Calculated properties

Calculations on GdGaAl2O6 [#146] with MACE-MPA-0+D3(BJ) (machine-learned potential) yield an elastic stiffness constant C44 of 76.48 GPa, a Poisson's ratio νH in the Hill approximation of 0.302, a polycrystalline longitudinal sound velocity of 6.937 km/s, a transverse wave speed cT in a polycrystalline solid of 3.695 km/s and a Debye temperature (elastic) of 567.8 K.

With GFN1-xTB (tight binding), we obtain for ordered Ga0.4Al0.6As0.8P0.2 [#160] a bulk elastic modulus of 64 GPa.

With DFT (PBE), we obtain for In2Al2S5O [C2] (-1% uniaxial strain along [100]) an electron effective mass of 0.15 m_0.

Calculations on ordered MoS1.5Se0.5 [#11] (uniaxial [010] strain of +1.5%, laterally clamped) with r2SCAN+rVV10 yield a calculated direct band gap of 1.479 eV.

Calculations on Li2Ba2Mg2O5 [#164] with rigid-ion Morse (force field) yield a mean atomic volume of 12.6 A^3/atom.

Calculations on CoPd [#65] ([001] axis strained uniaxially by +2%) with MACE-MPA-0 (machine-learned potential) yield an E_strained − E_unstrained of 1.711 meV atom⁻¹ and a σ (uniaxial, tension positive) of 2.087 GPa.

With PET-MAD-S 1.6 (machine-learned potential), we obtain for BiIn3PAs3 [#38] a Voigt–Reuss–Hill shear modulus of 6.22 GPa, a Young's modulus E in the Hill approximation of 17.94 GPa, a Poisson's ratio νH in the Hill approximation of 0.442, a polycrystalline longitudinal sound velocity of 3.259 km/s, a transverse wave speed cT in a polycrystalline solid of 1.050 km/s and a Debye temperature (elastic) of 114.8 K.

Calculations on ordered Ta0.5Nb0.5N [#187] (-1.5% isotropic strain within the (0001) plane) with rev-vdW-DF2 yield an average DOS within approximately ±0.2 eV of the Fermi level of 0.174 states/eV per atom and an average Fermi velocity of 4.317 10⁵ m/s.

With MACE-MPA-0 (machine-learned potential), we obtain for MgCdZn2S4 [P3m1] a mean atomic volume of 22.4 A^3/atom.

With PBE+U, we obtain for Li3NiIrO5 [#2] a mean atomic volume of 9.3 A^3/atom.

Calculations on Si [Ia-3] with WC (remark: doubtful) yield a Voigt–Reuss–Hill shear modulus of 61.90 GPa, a Young's modulus E in the Hill approximation of 151.4 GPa, a Poisson's ratio νH in the Hill approximation of 0.223, an empirically estimated Vickers hardness of 9.347 GPa, a polycrystalline longitudinal sound velocity of 8.197 km/s and a transverse wave speed cT in a polycrystalline solid of 4.897 km/s. Measurements on Si (Fd-3m) find a shear modulus of 63.7 GPa (300 K, sqrt(C44(C11-C12)/2) from single-crystal constants), a Young's modulus of 165 GPa and a transverse speed of sound of 5.34 km/s. Measurements on Si (cubic, Fd-3m) find a Knoop hardness of 1150 kgf/mm² (298 K) and a longitudinal speed of sound of 9 km/s. Measurements on Si (phase not stated) find a Poisson's ratio of 0.22 (single crystal, listed for {111} silicon).

Calculations on a free-standing 2D crystal of germanium phosphide (GeP) with PBE0@PBE yield a calculated direct band gap of 3.222 eV.

With r2SCAN meta-GGA, we obtain for calcite-type gallium borate [#167] a lowest optical phonon frequency at Γ (imaginary shown as negative) of 232.3 cm-1.

Calculations on cubic perovskite lead titanium oxide with SevenNet-l3i5 (machine-learned potential) (remark: without LO-TO splitting) yield a maximum zone-center phonon frequency (no LO-TO splitting) of 470 cm-1. As measured, PbTiO3 (tetragonal, P4mm) has a highest zone-centre phonon of 794 cm⁻¹ (single crystal, A1(LO3) mode, Raman).

Calculations on a free-standing 2D crystal of ScSbSeTe2 (+2.4% equibiaxial in-plane strain) with DFT (PBEsol) (remark: without LO-TO splitting) yield a maximum zone-center phonon frequency (no LO-TO splitting) of 232 cm-1.

With DFT (PBE), we obtain for Ta3Mn2B [#213] a heat of formation of -0.02 eV per atom.

With r2SCAN+rVV10, we obtain for BaPbO2 [#166] a bulk elastic modulus of 45 GPa.

With rVV10, we obtain for SbNiS3 [#12] (at a pressure of 3 GPa) a mean atomic volume of 19.3 A^3/atom.

With r2SCAN meta-GGA, we obtain for TiNbB4 [#191] a bulk elastic modulus of 278 GPa.

Calculations on HfSi3O8 [#65] with PET-OMat-S (machine-learned potential) yield a mean atomic volume of 9.2 A^3/atom.

With DFT (PBE), we obtain for TiVO4 [#109] (remark: doubtful: it includes the strain energy of another functional's geometry) a heat of formation of -2.67 eV per atom.

Calculations on Co2RuAl [Fm-3m] with LAK yield a magnetization M of 1.22 μB/atom.

Calculations on LaCu2Ge2 [#139] with DFT (PBEsol) yield a mean atomic volume of 17.6 A^3/atom.

Calculations on ZnSb2 [#205] with DFT (PBEsol) yield an average DOS within approximately ±0.4 eV of the Fermi level of 0.504 states/eV per atom.